alpha-quartz silica (P3221), pair made of Li in an interstitial position and Si-site B
functional: PBE0
transition level above valence band (+1/0): 1.08 eV

Ba2 Ga6 O11 (Pnnm), O-site C, Wyck. 8h, x/a = 0.14, y/b = 0.95, z/c = 0.16
functional: r2SCAN with HSE06 band edges
remark: further charges may be stable
transition level above valence band (+4/+2): 1.90 eV
transition level below conduction band (+4/+2): 2.64 eV
transition level above valence band (+2/0): 2.26 eV
transition level below conduction band (+2/0): 2.27 eV
transition level above valence band (0/-1): 2.74 eV
transition level below conduction band (0/-1): 1.80 eV

wurtzite BeO (P63mc), F on O's site next to a vacancy of Be
functional: HSE06 hybrid DFT
transition level above valence band (-1/-3): 9.12 eV
transition level below conduction band (-1/-3): 0.45 eV

3C-silicon carbide (F-43m), Co in an interstitial position
functional: r2SCAN with HSE06 band edges
transition level above valence band (+3/+1): 0.27 eV
transition level below conduction band (+3/+1): 1.96 eV
transition level above valence band (+1/0): 1.41 eV
transition level below conduction band (+1/0): 0.82 eV
transition level above valence band (0/-1): 1.80 eV
transition level below conduction band (0/-1): 0.43 eV